Calculated properties

At the r2SCAN+rVV10 level, Ba2AgAsO6 (space group I4/m, tetragonal) (remark: doubtful: it includes the strain energy of another functional's geometry) shows a formation energy of -1.87 eV/atom.
At the PET-OMAD-S (machine-learned potential) level, Y3Zr2TiN6 (space group C2/m) shows a formation energy of -1.91 eV/atom.